Computed values

a collision-limit estimate on ωB97M-V//PBE0-D3(BJ) with Lindemann falloff run on gas-phase reaction SiCl3OCH(CH2N(CH3)2)(CH3) → CH3N(CH2)CH3 + SiCl3OCHCH3 (remark: not checked against measurements) finished: lg(k_upper / s⁻¹) at 300 °C, 100 Pa of N2 = -9.2
a collision-limit estimate on CCSD(T)//PBE0-D3(BJ) with Lindemann falloff run on gas-phase reaction MoBr3 → MoBr2 + Br (remark: not checked against measurements) finished: lg(k_upper / s⁻¹) at 300 °C, 100 Pa of N2 = -15.7
a collision-limit estimate on ωB97M(2)//PBE0-D3(BJ) with Lindemann falloff run on gas-phase reaction Ni(EtCp)2 → Ni(EtCp) + EtCp (remark: not checked against measurements) finished: lg(k_upper / s⁻¹) at 300 °C, 100 Pa of N2 = -13.1
a collision-limit estimate on CCSD(T)//PBE0-D3(BJ) with Lindemann falloff run on gas-phase reaction OCHCHCO → CHCHO + CO (remark: not checked against measurements; a species has a lower, rearranged form; the products need a change of spin) finished: lg(k_upper / s⁻¹) at 300 °C, 100 Pa of N2 = -11.5
a collision-limit estimate on CCSD(T)//PBE0-D3(BJ) with Lindemann falloff run on gas-phase reaction AlH(CH3)Cl → AlH(CH3) + Cl (remark: not checked against measurements) finished: lg(k_upper / s⁻¹) at 300 °C, 100 Pa of N2 = -29.5
a collision-limit estimate on ωB97M(2)//PBE0-D3(BJ) with Lindemann falloff run on gas-phase reaction Ni(dmap)2 → Ni(CH3NCH2CH(CH3)O)(dmap) + CH3, dmap: 1-dimethylamino-2-propoxide (remark: not checked against measurements; a ground state's spin is unsure) finished: lg(k_upper / s⁻¹) at 300 °C, 100 Pa of N2 = -6.0
a collision-limit estimate on CCSD(T)//PBE0-D3(BJ) with Lindemann falloff run on gas-phase reaction SiI3OH → SiI2OH + I (remark: not checked against measurements) finished: lg(k_upper / s⁻¹) at 300 °C, 100 Pa of N2 = -9.6
a collision-limit estimate on r2SCAN-D4//PBE0-D3(BJ) with Lindemann falloff run on gas-phase reaction RhF5 → RhF4 + F (remark: not checked against measurements) finished: lg(k_upper / s⁻¹) at 300 °C, 100 Pa of N2 = -1.3
a collision-limit estimate on ωB97M-V//PBE0-D3(BJ) with Lindemann falloff run on gas-phase reaction Ti(N(CH3)2)3Cp → Ti(N(CH3)2)2Cp + N(CH3)2 (remark: not checked against measurements; unsure, as CCSD(T) disagrees) finished: lg(k_upper / s⁻¹) at 300 °C, 100 Pa of N2 = -2.9
a collision-limit estimate on ωB97M-V//PBE0-D3(BJ) with Lindemann falloff run on gas-phase reaction AlH3(N(CH3)3) → AlH3 + N(CH3)3 (remark: not checked against measurements) finished: lg(k_upper / s⁻¹) at 300 °C, 100 Pa of N2 = 4.2
a collision-limit estimate on CCSD(T)//PBE0-D3(BJ) with Lindemann falloff run on gas-phase reaction RuOF3 → RuF3 + O (remark: not checked against measurements) finished: lg(k_upper / s⁻¹) at 300 °C, 100 Pa of N2 = -19.0
a collision-limit estimate on r2SCAN-D4//PBE0-D3(BJ) with Lindemann falloff run on gas-phase reaction Al(CH3CH(CH3)O)(C2H5)2 → Al(CH3CH(CH3)O)(C2H5) + C2H5 (remark: not checked against measurements) finished: lg(k_upper / s⁻¹) at 300 °C, 100 Pa of N2 = -6.0
a collision-limit estimate on ωB97M(2)//PBE0-D3(BJ) with Lindemann falloff run on gas-phase reaction MoOCl → MoCl + O (remark: not checked against measurements) finished: lg(k_upper / s⁻¹) at 300 °C, 100 Pa of N2 = -47.3
a collision-limit estimate on CCSD(T)//PBE0-D3(BJ) with Lindemann falloff run on gas-phase reaction Rh(CH2CHCHCH2)Cp → Rh(CH2CHCHCH)Cp + H (remark: not checked against measurements) finished: lg(k_upper / s⁻¹) at 300 °C, 100 Pa of N2 = -19.5
a collision-limit estimate on ωB97M(2)//PBE0-D3(BJ) with Lindemann falloff run on gas-phase reaction NH2CH2CH2NH2 → CH2CH2NH2 + NH2 (remark: not checked against measurements) finished: lg(k_upper / s⁻¹) at 300 °C, 100 Pa of N2 = -14.3
a collision-limit estimate on CCSD(T)//PBE0-D3(BJ) with Lindemann falloff run on the gas-phase reaction NHCHCHNH → NHCHCNH + H (remark: not checked against measurements) finished: lg(k_upper / s⁻¹) at 300 °C, 100 Pa of N2 = -19.5
a collision-limit estimate on ωB97M(2)//PBE0-D3(BJ) with Lindemann falloff run on gas-phase reaction CoF2 → CoF + F (remark: not checked against measurements) finished: lg(k_upper / s⁻¹) at 300 °C, 100 Pa of N2 = -35.5
a collision-limit estimate on r2SCAN-D4//PBE0-D3(BJ) with Lindemann falloff run on gas-phase reaction CH3CHCCCH2 → CH2CCCH + CH3 (remark: not checked against measurements) finished: lg(k_upper / s⁻¹) at 300 °C, 100 Pa of N2 = -10.5
a collision-limit estimate on ωB97M-V//PBE0-D3(BJ) with Lindemann falloff run on gas-phase reaction Sc(Me-amd)3 → Sc(CH3NC(CH3)NCH2)(Me-amd)2 + H, Me-amd: N,N'-dimethylacetamidinate (remark: not checked against measurements) finished: lg(k_upper / s⁻¹) at 300 °C, 100 Pa of N2 = -16.3
a collision-limit estimate on PBE0-D3(BJ) with Lindemann falloff run on gas-phase reaction WOBr2 → WOBr + Br (remark: not checked against measurements; a ground state's spin is unsure) finished: lg(k_upper / s⁻¹) at 300 °C, 100 Pa of N2 = -21.7
a collision-limit estimate on PBE0-D3(BJ) with Lindemann falloff run on gas-phase reaction NiCp2 → NiCp + Cp (remark: not checked against measurements) finished: lg(k_upper / s⁻¹) at 300 °C, 100 Pa of N2 = -10.8
a collision-limit estimate on ωB97M(2)//PBE0-D3(BJ) with Lindemann falloff run on gas-phase reaction CH2CHC(O)CHCHCCH → CHCCHCHCO + CH2CH (remark: not checked against measurements) finished: lg(k_upper / s⁻¹) at 300 °C, 100 Pa of N2 = -13.7
a collision-limit estimate on ωB97M(2)//PBE0-D3(BJ) with Lindemann falloff run on gas-phase reaction SiBr2I2 → SiBrI2 + Br (remark: not checked against measurements) finished: lg(k_upper / s⁻¹) at 300 °C, 100 Pa of N2 = -16.1
a collision-limit estimate on ωB97M-V//PBE0-D3(BJ) with Lindemann falloff run on gas-phase reaction AlH2Cp → AlHCp + H (remark: not checked against measurements) finished: lg(k_upper / s⁻¹) at 300 °C, 100 Pa of N2 = -14.1